## tin sesquisulfide (Sn2S3), two-dimensional crystal
HSE06 results
ionization potential: 6.15 eV